Simulation summary

- La2ScAlO6(11-20) surface (#148), t_film = 11.2 Å: PBE surface energy 0.99 J/m²
- Pt2Al3(10-10) surface (#164), t_film = 14.6 Å: PET-MAD-S 1.6 (machine-learned potential) surface energy 2.04 J/m²
- MnFePtNi(11-20) surface (#160), t_film = 8.0 Å: r2SCAN (remark: not the ground state; doubtful: it includes the strain energy of another functional's geometry) surface energy 2.01 J/m²
- Zr3CN2 (P-3m1), (10-10) surface, 5.6 Å film: PET-MAD-S 1.6 (machine-learned potential) surface energy 2.85 J/m²
- Heusler ZrCo2Sn(110) surface, t_film = 4.4 Å: PET-OMat-S (machine-learned potential) surface energy 1.38 J/m²
- FeNiCu(11-20) surface (#156), t_film = 6.2 Å: EAM (force field) surface energy 1.81 J/m²
- Ga2NP(11-20) surface (#160), t_film = 5.3 Å: PBE surface energy 0.65 J/m²
- Re2Ni4GaAl (C2/m), (100) surface, 10.6 Å film: PET-OMat-S (machine-learned potential) surface energy 2.19 J/m²
- CaBe2CS(11-20) surface (#156), t_film = 5.1 Å: PET-OMat-S (machine-learned potential) surface energy 0.75 J/m²
- CaBrCl(110) surface (#10), t_film = 10.6 Å: LDA (remark: doubtful: it includes the strain energy of another functional's geometry) surface energy 0.40 J/m²
- Zr2Ti3N5 (C2/m), (001) surface, 9.8 Å film: PET-MAD-S 1.6 (machine-learned potential) surface energy 2.01 J/m²
- TiSi (Cmmm), (100) surface, 5.4 Å film: LDA surface energy 1.92 J/m²
- InGaAl2N4 (P3m1), (11-20) surface, 8.1 Å film: PET-MAD-S 1.6 (machine-learned potential) surface energy 1.73 J/m²
- CsCl-type ScAl(110) surface, t_film = 16.6 Å: PBEsol surface energy 1.47 J/m²
- TiNbO4(010) surface (#65), t_film = 13.5 Å: PBE (remark: doubtful: it includes the strain energy of another functional's geometry) surface energy 0.48 J/m²
- Al3N2As(100) surface (#44), t_film = 9.9 Å: MACE-MPA-0 (machine-learned potential) surface energy 1.08 J/m²